Formula  Case  Theory  Remark  Effective coordination number of Hf  Largest displacement of Hf from its ideal site [Å]  Largest displacement of O from its ideal site [Å]
rutile-type TiO2–HfO2 superlattice with (100) interfaces  2 and 2 cation planes in turn, stress-free, space group Pc  r2SCAN+rVV10  not checked against measurements  6  0.08  0.13